Simulation summary

| Formula | Space group | Case | Functional | Remark | E_f [eV] |
|---|---|---|---|---|---|
| anti-K2NiF4-type K₄OBr₂ | - | neutral O vacancy defect, 35-atom cell, μ_i = μ_i(pure element) | LDA | doubtful: it includes the strain energy of another functional's geometry | 4.47 |
| tetragonal GaAlN₂ | P4/nmm | neutral Al antisite on the Ga site, 32-atom cell, μ_i = μ_i(pure element) | r²SCAN | - | -2.54 |
| monoclinic BaSrSiO₄ | P2₁/m | neutral interstitial Sr, 56-atom cell, μ_i = μ_i(pure element) | PBEsol | - | 4.51 |
| triclinic Sn₅Ge₃Si₄ | P1 | neutral Si vacancy defect (next to 2 Ge, 1 Si and 1 Sn), 24-atom cell, μ_i = μ_i(pure element) | HSE06 | doubtful: it includes the strain energy of another functional's geometry | 1.67 |
| monoclinic In₃AlSb₄ | Pm | neutral Al vacancy defect, 32-atom cell, μ_i = μ_i(pure element) | PBEsol | - | 2.12 |
| Pd5S2 | P-1 | neutral Pd vacancy (3-fold site), 28-atom cell, S-rich | MS-B86bl | doubtful: it includes the strain energy of another functional's geometry | 0.23 |
| tetragonal Fe₃PtNi₄ | I4/mmm | neutral Ni antisite on the Pt site, 32-atom cell, μ_i = μ_i(pure element) | PBEsol | - | 0.33 |
| HfZr4Nb2N7 | Cm | neutral N vacancy (site 4 of 7), 42-atom cell, from the pure elements | mBEEF | doubtful: it includes the strain energy of another functional's geometry | 2.17 |
| trigonal Hf₃PtAl₃Ge₂ | P31m | neutral Ge antisite on the Al site, 27-atom cell, μ_i = μ_i(pure element) | r²SCAN | - | 1.17 |
| rhombohedral calcium diiodide | R3̄m | neutral interstitial Ca, supercell of 36 atoms, under iodine-rich conditions | PBEsol+D3 | doubtful: it includes the strain energy of another functional's geometry | 7.60 |
| hexagonal BaMg₆Zn₄ | P6̄m2 | neutral Zn vacancy defect (9-fold site), 33-atom cell, μ_i = μ_i(pure element) | OFR2 | doubtful: it includes the strain energy of another functional's geometry | 0.99 |
| rhombohedral V₃CoGaSe₈ | R3m | neutral vanadium vacancy defect, 26-atom cell, μ_i = μ_i(pure element) | r²SCAN | doubtful | 4.16 |
| tetragonal Ni₈Cu | I4/mmm | neutral Cu antisite on the Ni site (next to 1 Cu and 11 Ni), supercell of 27 atoms, under nickel-rich conditions | r2SCAN+rVV10 | doubtful: it includes the strain energy of another functional's geometry | -0.13 |
| rhombohedral SrCaNI | R3m | neutral Sr antisite on the Ca site, 28-atom cell, μ_i = μ_i(pure element) | PBEsol | - | 0.20 |
| trigonal Hf₄PtSe₆Te₄ | P3m1 | neutral Pt antisite on the Se site (site 4 of 6), 45-atom cell, μ_i = μ_i(pure element) | HSE06+D3(BJ) | doubtful: it includes the strain energy of another functional's geometry | 2.30 |
| tetragonal Ca₂Cu₃ZnGe₄ | P4̄m2 | neutral Ca antisite on the Cu site (4-fold site), 30-atom cell, μ_i = μ_i(pure element) | HSE06 | doubtful: it includes the strain energy of another functional's geometry | 1.19 |
| orthorhombic NbMoPt₂Al₄ | Pmm2 | neutral Mo vacancy defect, 32-atom cell, μ_i = μ_i(pure element) | PBEsol | - | -0.25 |
| hexagonal TaNbN₂ | P6̄2m | neutral Ta vacancy defect (site 2 of 2), 36-atom cell, μ_i = μ_i(pure element) | HSE06 | doubtful: it includes the strain energy of another functional's geometry | 4.41 |
| tetragonal Sc₃Zn₂Ga | P4/mmm | neutral interstitial H atom, 24-atom cell, μ_i = μ_i(pure element) | BEEF-vdW | doubtful: it includes the strain energy of another functional's geometry | 0.03 |
| monoclinic ZnN₆ | C2 | neutral N vacancy defect (site 8 of 8), supercell of 42 atoms, under zinc-rich conditions | r2SCAN+D3(BJ)-ATM | doubtful: it includes the strain energy of another functional's geometry | 0.48 |
| Rh4PdAl5 | P4/mmm | neutral Pd vacancy, 40-atom cell, from the pure elements | PET-OMat-S (machine-learned potential) | - | 1.74 |
| In₅GaTeSe₅ | - | neutral In vacancy defect (site 3 of 5) in a sheet, 36-atom cell, μ_i = μ_i(pure element) | r²SCAN | - | 2.75 |
| BaCuO2 | P3121 | neutral He interstitial, 36-atom cell, from the pure elements | mBEEF | doubtful: it includes the strain energy of another functional's geometry | 0.57 |
| tetragonal CrPt₆Sb | P4/mmm | neutral Sb vacancy defect, 32-atom cell, μ_i = μ_i(pure element) | PBEsol | - | 1.22 |
| Co6BSi2 | P-62m | neutral B interstitial, 27-atom cell, from the pure elements | r2SCAN+rVV10 | - | 1.76 |
| MgScNi4 | F-43m | neutral Ni vacancy, 24-atom cell, from the pure elements | LAK | doubtful: it includes the strain energy of another functional's geometry | 1.62 |
| tetragonal BaCaMg | I4mm | neutral Ca vacancy defect, 27-atom cell, μ_i = μ_i(pure element) | PET-OMat-S (machine-learned potential) | - | 1.00 |
| trigonal V₄CP₂N | P3̄m1 | neutral N antisite on the P site, 32-atom cell, μ_i = μ_i(pure element) | PBEsol | - | 0.99 |
| cubic NbWMn₄ | F4̄3m | neutral Nb antisite on the W site, 24-atom cell, μ_i = μ_i(pure element) | PBEsol | - | -0.20 |
| monoclinic CsTlIn₂I₄ | P2/m | neutral Cs vacancy defect, 32-atom cell, μ_i = μ_i(pure element) | PET-OMat-S (machine-learned potential) | - | 2.63 |
| monoclinic BaAgInP₂ | C2/m | neutral P vacancy defect (3-fold site), 30-atom cell, μ_i = μ_i(pure element) | SCAN+rVV10 | doubtful: it includes the strain energy of another functional's geometry | 1.35 |
| monoclinic Sb₃AsTe₃ | C2/m | neutral Sb antisite on the As site, 42-atom cell, μ_i = μ_i(pure element) | PET-OMAD-S (machine-learned potential) | doubtful: it includes the strain energy of another functional's geometry | -0.36 |